DFT results

Ag2GaAlSe4 in I-4, #82, hole-type charge carriers by HSE06 + spin-orbit coupling → max. power factor/τ (T = 300 K) 13 ×10¹⁰ W/(m K² s), max. power factor/τ (T = 600 K) 33 ×10¹⁰ W/(m K² s), max. power factor/τ (T = 900 K) 48 ×10¹⁰ W/(m K² s)